Calculations on diffusion of the N vacancy in bulk WC-type TaN with DFT-PBEsol (remark: not checked against measurements) yield an activation energy for migration of 3.90 eV.
With r2SCAN+rVV10, we obtain for rock-salt AlN co-doped with 8.33 at.% Mg and 8.33 at.% Zr (cation basis) (relaxed lattice parameters and positions (zero stress), one Al40Mg4Zr4N48 SQS, no configurational averaging) an average volume per cation of 17.54 Å³.
With HSE06 ΔSCF on r2SCAN+rVV10 geometries, we obtain for a surface Al atom (bonded to 3 O and F, and to Cl of the adsorbate; 1.4 Å below the adsorbate-free surface's top heavy atom) beside intact adsorbed BCl3 on amorphous Al2O3 bearing 7.2 fluorine atoms per square nanometer (at a coverage of 0.90/nm²) (remark: its lab check passed, but had no case like this; one small patch, and a learned potential made the glass; the surface is metastable, as it has a lower form; partly dissociated, with a bond stretched by over 18%; at best metastable, as a reacted form is lower; a bond of the surface opens) an E_B(Al 2p3/2) − E_B(substrate Al 2p3/2) of 0.43 eV.
With scalar-relativistic r2SCAN, we obtain for an isolated system of one neutral helium atom and one neutral osmium atom (for the lowest-energy unrestricted determinant found) a difference between the numbers of majority- and minority-spin electrons at 1.3 Å of 2, a difference between the numbers of majority- and minority-spin electrons at 1.4 Å of 2, a difference between the numbers of majority- and minority-spin electrons at 1.8 Å of 4, a difference between the numbers of majority- and minority-spin electrons at 2 Å of 4, a difference between the numbers of majority- and minority-spin electrons at 2.2 Å of 4 and a difference between the numbers of majority- and minority-spin electrons at 2.4 Å of 4.